Computed values

compound  space group  method  energy offset between the first and second valence bands [eV]
monoclinic Rb4AuICl2  P2/m, no. 10  r2SCAN+rVV10  0.71
orthorhombic Sr2ZnSnSe5  Cmc2_1, no. 36  r2SCAN+rVV10  0.11
rhombohedral SrAg2Se2  R-3m, no. 166  r²SCAN  0.00
Y2ZnSe4  Fd-3m  r2SCAN+rVV10  0.00